Computed values

When an O atom (bonded to 1 In, 1 Ga and 1 Zn; 3.41 Å from the defect) at an O vacancy (charge 0; the missing O was bonded to 1 In, 2 Ga and 1 Zn; nearest metals In at 1.6 Å, Zn at 2.0 Å, Ga at 2.3 Å, Ga at 2.5 Å and Ga at 2.8 Å) in amorphous InGaZnO4 is calculated with r²SCAN (remark: such values missed their lab check; a learned potential made the glass), the ¹⁷O quadrupole coupling constant (C_Q) is 5.19 MHz and the quadrupolar asymmetry parameter ηQ is 0.31.